Calculated properties

Q: What does PET-OMat-S (machine-learned potential) give for neutral H at an interstitial site in ZnCd3Se4 (space group P-43m) (32-atom supercell, elemental reference states)?
A: The defect formation energy is 1.22 eV.

Q: What does DFT (PBE) give for a neutral Se interstitial in anti-PbCl2-type caesium selenide (Cs-rich case, periodic cell with 24 atoms) (remark: doubtful: it includes the strain energy of another functional's geometry)?
A: The defect formation energy is 3.28 eV.

Q: What does r2SCAN+D3(BJ) give for a neutral Ag vacancy (site 1 of 2) in Ag6InSn (space group P4/mmm) (32-atom supercell, elemental reference states) (remark: doubtful: it includes the strain energy of another functional's geometry)?
A: The defect formation energy is 0.73 eV.

Task: estimate the DFT (PBE) result for neutral Si on the Ni site in PtNiSi2 (space group Pmc21) (32-atom supercell, elemental reference states) (remark: doubtful: it includes the strain energy of another functional's geometry).
Answer: defect formation energy 3.23 eV

Task: estimate the DFT-LDA result for a neutral Ba vacancy in ThCr2Si2-type BaRu2As2 (25-atom supercell, elemental reference states) (remark: doubtful: it includes the strain energy of another functional's geometry).
Answer: defect formation energy 3.96 eV

Q: What does PET-MAD-S 1.6 (machine-learned potential) give for a neutral Ir vacancy in IrPt3Si4 (space group Pm) (32-atom cell, from the pure elements)?
A: The defect formation energy is 2.24 eV.

Q: What does DFT-LDA give for a neutral O vacancy in Cu2O (space group Pn-3m) (24-atom cell, O-rich) (remark: doubtful: it includes the strain energy of another functional's geometry)?
A: The defect formation energy is 3.35 eV.

Task: estimate the PBE+D3(BJ) result for a neutral Ag vacancy (site 2 of 3) in Ag3Cu5O4 (space group P2/m) (24-atom supercell, elemental reference states) (remark: doubtful: it includes the strain energy of another functional's geometry).
Answer: defect formation energy 0.76 eV

Task: estimate the PBE+rVV10L result for a neutral In-on-Ga antisite (site 2 of 4) in InGa4As5 (space group Cm) (30-atom cell, from the pure elements) (remark: doubtful: it includes the strain energy of another functional's geometry).
Answer: defect formation energy 0.23 eV

Task: estimate the SevenNet-l3i5 (machine-learned potential) result for neutral B at an interstitial site in L10 NiFe (Fe-rich case, periodic cell with 32 atoms).
Answer: defect formation energy 0.27 eV

Q: What does DFT (PBEsol) give for a neutral Mg vacancy (site 2 of 4) in magnesium sulphide (MgS) (space group P63mc) (Mg-rich case, periodic cell with 48 atoms)?
A: The defect formation energy is 6.24 eV.

Task: estimate the PBE+D3(BJ) result for neutral Sb on the Bi site (site 3 of 3) in Bi3SbTe6 (space group Cm) (30-atom supercell, elemental reference states).
Answer: defect formation energy 0.26 eV

Q: What does DFT (PBE) give for a neutral Sn vacancy in SnSiGe2 (space group R3m) (28-atom supercell, elemental reference states)?
A: The defect formation energy is 1.77 eV.

Task: estimate the DFT-LDA result for a neutral Cu vacancy in Sn3CuO4 (space group P4mm) (32-atom supercell, elemental reference states) (remark: doubtful: it includes the strain energy of another functional's geometry).
Answer: defect formation energy 1.02 eV

Task: estimate the r2SCAN+SOC result for a neutral Th vacancy in ThPt2 (space group Fd-3m) (Pt-rich case, periodic cell with 24 atoms) (remark: doubtful: it includes the strain energy of another functional's geometry).
Answer: defect formation energy -3.32 eV

Task: estimate the r2SCAN meta-GGA result for a neutral Ti vacancy in BST50 (BaSrTi2O6) (space group Imm2) (30-atom supercell, elemental reference states) (remark: doubtful: it includes the strain energy of another functional's geometry).
Answer: defect formation energy 15.67 eV